Calculated properties

We ran r2SCAN+D3(BJ) on rhombohedral Ca2CdSeO6 (space group #146) (on the lattice of Ca2CdTeO6) and found that its computed E_gap is 1.6 eV.